| formula | space group | case | method | remark | result | experiment |
|---|---|---|---|---|---|---|
| La₃GaO₆ (lanthanum gallium oxide) | Cmc2₁, No. 36 | at 600 K | DFT-r2SCAN | - | cubic forces at classical thermal displacements percent of harmonic 24; four phonon percent of heat carrying phonons scattering 11; tunnelling percent of conductivity 28 | - |
| fluorite calcium difluoride | - | - | DFT-r2SCAN | - | Frohlich mass (hole) 2.8 m_e; Frohlich mass (electron) 0.56 m_e | - |
| Ba₂YInSe₅ (barium yttrium indium selenide) | Cmc2₁, No. 36 | electron transport | r2SCAN with spin–orbit coupling | - | Seebeck coefficient at 900 K (doping 1e+18 per cm³) -500 μV/K; Seebeck coefficient at 900 K (doping 1e+19 per cm³) -306 μV/K; Seebeck coefficient at 900 K (doping 1e+20 per cm³) -142 μV/K | - |
| Ba3CaIr2O9 | P-3m1 | - | DFT-r2SCAN | - | states at Fermi level with spin-orbit coupling 0.21 per eV per atom | - |
| InAsF₆ | R3̄, No. 148 | - | DFT-r2SCAN | - | electron Frohlich coupling 8.96; hole Frohlich coupling 22.7; mean longitudinal polar phonon 20 meV | - |
| intermetallic MoAl₅ | P6₃22, No. 182 | at 300 K | DFT-r2SCAN | metallic, and in good metals electrons carry most of the heat; the lattice part leaves out scattering by electrons, so may be too high | electronic thermal conductivity by Wiedemann Franz at 300 K 62 W/(m K); lattice thermal conductivity (a) 11 W/(m K); lattice thermal conductivity (b) 11 W/(m K); lattice thermal conductivity (c) 14 W/(m K) | - |
| Ba₂ZnSc(BO₃)₃ | P1̄, No. 2 | holes in the valence band | HSE06 with spin–orbit coupling | The holes are so heavy that they may hop rather than move in bands, which the calculation assumes | highest power factor over relaxation time (300 K) 4.9 ×10¹⁰ W/(m K² s); highest power factor over relaxation time (600 K) 5.5 ×10¹⁰ W/(m K² s); highest power factor over relaxation time (900 K) 5.5 ×10¹⁰ W/(m K² s) | - |
| Zr₃SnO₈ (zirconium tin oxide) | I4̄2m, No. 121 | - | DFT-HSE06 | - | electronic permittivity 4.62; refractive index 2.15; birefringence 0.093; reflectance below the gap 0.133; electronic polarisability 17.9 Å³ per formula unit | - |
| ordered SrSe₀.₇₅S₀.₂₅ | R3̄m, No. 166 | - | r2SCAN+rVV10 | - | vibrational free energy (50 K) 24 meV/atom; vibrational free energy (100 K) 19 meV/atom; vibrational free energy (200 K) -4 meV/atom; vibrational free energy (298 K) -39 meV/atom; vibrational free energy (600 K) -189 meV/atom; vibrational free energy (1000 K) -447 meV/atom | - |
| Ba₃PdAl₁₀O₂₀ (barium palladium aluminum oxide) | C2/m, No. 12 | holes in the valence band | r2SCAN with spin–orbit coupling | - | Seebeck coefficient at 900 K (doping 1e+18 per cm³) 726 μV/K; Seebeck coefficient at 900 K (doping 1e+19 per cm³) 528 μV/K; Seebeck coefficient at 900 K (doping 1e+20 per cm³) 328 μV/K; Seebeck coefficient at 900 K (doping 1e+21 per cm³) 114 μV/K | - |
| alpha-trilithium borate | - | - | DFT-r2SCAN | - | static permittivity 6.7 | static permittivity 5 (ceramic, microwave frequency, sintered at 600 C) |
| Zn₃MnFe₈O₁₆ (zinc manganese iron oxide) | P4̄m2, No. 115 | - | r2SCAN+U and HSE06 | - | static permittivity 15.5 | - |